Simulation summary

Crystal & Symmetry & Method & Cell volume per atom [Å^3/atom] \\
\hline
HfTi3N4 & Pmmm & DFT (PBEsol) & 9.9 \\